Simulation summary

Q: What does HSE03 give for Y2Zn2NiPtGe4 (C222, no. 21)?
A: The average volume per atom is 17.4 Å3/atom.

Task: estimate the PBEsol result for MgY2SiN4 (I-42m, no. 121).
Answer: average volume per atom 14.2 Å3/atom

Task: estimate the HSE06 result for CsBr (P63/mmc).
Answer: mass density 3.561 g/cc, ⟨d_NN⟩ 3.679 angstrom, cell length a 5.069 angstrom, lattice parameter c 8.919 angstrom and mean distance d_avg of the 6 nearest atoms from the Br site 3.679 angstrom
As measured, CsBr (phase not stated) has a density of 4.6124 g/cm³ (77 K).

Task: estimate the SevenNet-0 (machine-learned potential) result for SnHfO3 (R3m).
Answer: bulk modulus K 104 GPa

Q: What does r2SCAN+rVV10 give for AgCuAl2S4 (I-42m, no. 121) (at the lattice parameters of AgCuAl2Se4)?
A: The theoretical minimum direct band gap is 1.109 eV.

Task: estimate the PBEsol result for Sc2SiGeO7 (Cm) (-1.5% biaxial strain in the (001) plane).
Answer: average volume per atom 11.7 Å3/atom

Q: What does MACE-MPA-0+D3(BJ) (machine-learned potential) give for ZnHfN2 (I-42d, no. 122)?
A: The average volume per atom is 13.3 Å3/atom.

Q: What does MACE-MPA-0 (machine-learned potential) give for MgAgInSe3 (Cm, no. 8)?
A: The G_Hill is 13.06 GPa, the Hill-averaged Young's modulus is 35.48 GPa, the VRH Poisson's ratio is 0.358, the isotropic aggregate V_P is 3.539 km/s, the v_t (polycrystal) is 1.665 km/s and the Debye temperature from elastic constants is 182.8 K.

Task: estimate the PBEsol result for Ni2TaAl3 (Cmmm).
Answer: average volume per atom 13.5 Å3/atom

Task: estimate the HSE06 result for CdZnS2 (R3m, no. 160).
Answer: theoretical electronic band gap 2.39 eV

Task: estimate the revTPSS result for RhPdO2 (R-3m) (-2% uniaxial strain along [11-20]).
Answer: electronic DOS in a window of about ±0.2 eV centered on the Fermi energy 0.150 states/eV per atom

Q: What does r2SCAN give for Ag7Al (Fm-3m, no. 225)?
A: The EPC constant λ is 0.235 and the electron mean free path at 300 K is 23.89 nm.